DFT results

HSE06 gives a gold atom occupying a copper lattice site (AuCu) in Ba2IrCu [#160] (substituted fraction x = 1/7) an electronic density of states near the Fermi level (within about 0.4 eV) of 0.510 states/eV per atom.
HSE06 predicts that a tantalum atom occupying a titanium lattice site (TaTi) (site 2 of 2) in Ti2Ir3Rh3 [#187] (substituted fraction x = 1/6) has an electronic density of states near the Fermi level (within about 0.4 eV) of 0.555 states/eV per atom.